Simulation summary

a regular Si-Si bond with added 2 F near the interface of SiO2 on Si0.75Ge0.25(001) strained to Si, 1.5 Å into the Si0.75Ge0.25 from interface 1 by HISS (remark: one site in one model; one charge is only metastable; includes a wider rearrangement of the stack; its depth differs with its charge; the same calculation in HSE06 missed its lab check) → transition level above valence band of Si0.75Ge0.25 (+2/0) -0.19 eV, transition level above valence band of Si0.75Ge0.25 (+1/0) -0.49 eV